Simulation summary

| Formula | Space group | Theory | Remark | Result |
|---|---|---|---|---|
| tetragonal Mg4S3Te | P-4m2 | HSE06 hybrid DFT | - | cell volume per atom 25.0 Å^3/atom |
| tetragonal MnIr2Co | I-4m2 | MACE-MPA-0 (machine-learned potential) | without LO-TO splitting | top zone-centre optical mode 205 cm⁻¹ |